When InS [#58] (+3% axial strain along [100] at fixed cross-section) is calculated with PBEsol+D3, the calculated band gap Eg is 1.7 eV. In the lab, unstrained InS (orthorhombic, Pnnm) shows a band gap of 1.9 eV.

We ran HSE06 on NaSrRhF6 [P312] (+0.8% biaxial strain in the (0001) plane) and found that its calculated band gap Eg is 4.7 eV.

We ran WC on CaNaAuGeS4 [C2] and found that its calculated band gap Eg is 1.7 eV.

When Y6FeBi2 [#189] is calculated with PBEsol+DMFT, the calculated band gap Eg is 0.0 eV.

We ran HSE06@PBE on Cs2Te3 [#36] (ε_[100] = -1%, uniaxial) and found that its calculated band gap Eg is 1.1 eV.

We ran PBEsol on Ru5NiSi6 [#12] (ε_[010] = -1%, uniaxial) and found that its calculated band gap Eg is 0.0 eV.

When ScGaN2 [#164] (in the InGaN2 lattice) is calculated with HSE06, the calculated band gap Eg is 1.5 eV.

We ran HSE06 on Ba3AlO4F [#140] and found that its calculated band gap Eg is 5.5 eV.

We ran r2SCAN on U2Ni2In [#127] (biaxial ε∥ = +0.8%, (001) plane) and found that its calculated band gap Eg is 0.0 eV.

We ran PBEsol on W2MoCrN4 [#174] and found that its calculated band gap Eg is 0.0 eV.

We ran HSE06+D3 on C4H6N2Te2Ge [Pmmn] and found that its calculated band gap Eg is 3.7 eV.

When PN2Cl5 [#1] (under an applied pressure of 1.5 GPa) is calculated with PBEsol0, the calculated band gap Eg is 5.0 eV.

We ran HSEsol on Pb3Ti2SnO9 [#8] (ε_[001] = -3%, uniaxial) and found that its calculated band gap Eg is 3.5 eV.

When Y2CoNi [P4/mmm] is calculated with HSE06, the calculated band gap Eg is 0.0 eV.

When La2PAs [P4/mmm] is calculated with HSE06 (remark: doubtful: the gap is so narrow that the bands may be crossed or inverted), the calculated band gap Eg is 0.0 eV.

When Y3TiO [#221] is calculated with r²SCAN+SOC, the calculated band gap Eg is 0.0 eV.

When FePd4Ni4 [#12] (biaxial ε∥ = -2%, (100) plane) is calculated with PBEsol, the calculated band gap Eg is 0.0 eV.

When Mo4Au3O12 [#204] is calculated with HSE06, the calculated band gap Eg is 0.0 eV.

When HgMg4S5 [#82] is calculated with vdW-DF2, the calculated band gap Eg is 2.4 eV.

We ran vdW-DF2 on WFe3Si2 [P4/mmm] (at 3 GPa) and found that its calculated band gap Eg is 0.0 eV.

We ran PBEsol on Ta3Nb2CN4 [#156] and found that its calculated band gap Eg is 0.0 eV.

When LuWN3 [#12] is calculated with PBEsol, the calculated band gap Eg is 0.2 eV.

We ran sX-LDA on SnSiGe2 [Pmm2] and found that its calculated band gap Eg is 0.0 eV.

When Ce6IrO12 [R-3] is calculated with EV93, the calculated band gap Eg is 0.0 eV.